Computed values

With HSE06, we obtain for As incorporated on the Te sublattice (AsTe) in Y4GeBi2Te in P2/m (1 in 4) a density of states within about 0.4 eV of the Fermi level of 0.161 states/eV per atom.
Calculations on In incorporated on the Mg sublattice (InMg) (13-fold site) in Bi4Pd5Mg4 in R3m (25% In) with PBEsol yield a density of states within about 0.4 eV of the Fermi level of 0.337 states/eV per atom.
With LDA, we obtain for Ta6IrRh in Pm-3 a density of states within about 0.4 eV of the Fermi level of 0.639 states/eV per atom.
Calculations on Ta2Mo9 in P-1 with LDA yield a density of states within about 0.4 eV of the Fermi level of 0.536 states/eV per atom.
With LDA, we obtain for Fe2NbZrP2 in Pmn2_1 a density of states within about 0.4 eV of the Fermi level of 0.642 states/eV per atom and an energy of mixing from ZrFeP and NbFeP in the Pnma structure of 3.101 meV/atom.
Calculations on Ir6CrV in P-6m2 with r²SCAN yield a density of states within about 0.4 eV of the Fermi level of 0.620 states/eV per atom.
Calculations on Hf2ReS3Se2Te in Cm with vdW-DF2 yield a density of states within about 0.4 eV of the Fermi level of 0.249 states/eV per atom.
With AM05, we obtain for the neutral N vacancy (VN) in Z phase (CrNbN) (24-atom cell) a density of states within about 0.4 eV of the Fermi level of 0.476 states/eV per atom.
With r²SCAN, we obtain for Ti incorporated on the Nb sublattice (TiNb) in ZnRh9Nb2 in P4/mmm (25% Ti) a density of states within about 0.4 eV of the Fermi level of 0.803 states/eV per atom.
Calculations on BiInPt5 in P4/mmm with MS-B86bl yield a density of states within about 0.4 eV of the Fermi level of 0.398 states/eV per atom.
Calculations on Br incorporated on the Te sublattice (BrTe) in Zr7Te in Fm-3m (1 in 4) with HSE06 yield a density of states within about 0.4 eV of the Fermi level of 0.952 states/eV per atom.
With r2SCAN+rVV10, we obtain for Cl incorporated on the O sublattice (ClO) (site 2 of 2) in 6H-FeBaO3 (1 in 18) a density of states within about 0.4 eV of the Fermi level of 0.212 states/eV per atom, a spin polarisation near the Fermi level of -91.22 %, a net spin moment of the cell of 19 μB and a largest spin moment on one atom of 3.778 μB.